DFT results

Mo12NiSi3 [Pmmm] | DFT-r2SCAN | density: 9.26 g/cc | E_hull (compound itself excluded from the hull): 18 meV atom⁻¹ | crystal binding energy relative to isolated atoms: 5.63 eV atom⁻¹ | total DOS at the Fermi energy: 0.45 per eV per atom
OsB [P-6m2] | DFT-r2SCAN | density: 16.18 g/cc | E_hull (compound itself excluded from the hull): -16 meV atom⁻¹ | crystal binding energy relative to isolated atoms: 7.42 eV atom⁻¹ | total DOS at the Fermi energy: 0.24 per eV per atom
CuPd7 [Fm-3m] | DFT-PBEsol | density: 11.82 g/cc | E_hull (compound itself excluded from the hull): -1 meV atom⁻¹ | total DOS at the Fermi energy: 1.80 per eV per atom
Mg4O5Zn [I4/m] | r2SCAN+rVV10 | density: 4.33 g/cc | E_hull (compound itself excluded from the hull): 13 meV atom⁻¹ | crystal binding energy relative to isolated atoms: 5.06 eV atom⁻¹
KAgPS3 [C2/m] | r2SCAN+rVV10 | density: 3.22 g/cc | E_hull (compound itself excluded from the hull): 16 meV atom⁻¹ | crystal binding energy relative to isolated atoms: 3.50 eV atom⁻¹
Gd11ScAl20O48 [F222] | DFT-r2SCAN | density: 5.82 g/cc | E_hull (compound itself excluded from the hull): 5 meV atom⁻¹ | crystal binding energy relative to isolated atoms: 6.72 eV atom⁻¹
GeN2Y3 [P63/mmc] | DFT-r2SCAN | density: 5.76 g/cc | E_hull (compound itself excluded from the hull): 106 meV atom⁻¹ | crystal binding energy relative to isolated atoms: 5.83 eV atom⁻¹ | total DOS at the Fermi energy: 0.17 per eV per atom
Ge2IrNi [P21/m] | DFT-r2SCAN | density: 11.22 g/cc | E_hull (compound itself excluded from the hull): 15 meV atom⁻¹ | crystal binding energy relative to isolated atoms: 5.19 eV atom⁻¹ | total DOS at the Fermi energy: 0.21 per eV per atom
Fe3Pd13 [Amm2] | DFT-r2SCAN | density: 11.06 g/cc | E_hull (compound itself excluded from the hull): 17 meV atom⁻¹ | crystal binding energy relative to isolated atoms: 4.33 eV atom⁻¹ | total DOS at the Fermi energy: 0.61 per eV per atom
AlAsGa2Te3 [Cm] | DFT-r2SCAN | density: 5.09 g/cc | E_hull (compound itself excluded from the hull): 43 meV atom⁻¹ | crystal binding energy relative to isolated atoms: 3.14 eV atom⁻¹
Ge4Ta3Y2 [Pnma] | DFT-r2SCAN | density: 10.00 g/cc | E_hull (compound itself excluded from the hull): -51 meV atom⁻¹ | crystal binding energy relative to isolated atoms: 6.01 eV atom⁻¹ | total DOS at the Fermi energy: 0.29 per eV per atom
Cu2ZnSnS4 [Pmn21] | r2SCAN+rVV10 | density: 4.66 g/cc | E_hull (compound itself excluded from the hull): 12 meV atom⁻¹ | crystal binding energy relative to isolated atoms: 3.78 eV atom⁻¹ [experimental value: Cu2ZnSnS4 (tetragonal, I-4): density 4.6 g/cm³]
Ba3Cl2CsGa5Se10 [P1] | r2SCAN+rVV10 | density: 4.90 g/cc | E_hull (compound itself excluded from the hull): 1 meV atom⁻¹ | crystal binding energy relative to isolated atoms: 3.98 eV atom⁻¹
N3Ti2Y [Immm] | DFT-r2SCAN | density: 5.66 g/cc | E_hull (compound itself excluded from the hull): 177 meV atom⁻¹ | crystal binding energy relative to isolated atoms: 6.41 eV atom⁻¹ | total DOS at the Fermi energy: 0.41 per eV per atom
Mn6N [C2/m] | DFT-r2SCAN | density: 6.19 g/cc | E_hull (compound itself excluded from the hull): 6 meV atom⁻¹ | crystal binding energy relative to isolated atoms: 3.67 eV atom⁻¹ | total DOS at the Fermi energy: 0.61 per eV per atom
BaO4Se [Pnma] | DFT-r2SCAN | density: 4.90 g/cc | E_hull (compound itself excluded from the hull): -149 meV atom⁻¹ | crystal binding energy relative to isolated atoms: 4.53 eV atom⁻¹